Calculated properties

We ran DFT-r2SCAN on YZrO2N [R3m] and found that its density is 5.32 g/cm^3, its E_compound − E_competing phases is 51 meV atom⁻¹ and its cohesive energy of the solid is 7.17 eV/atom.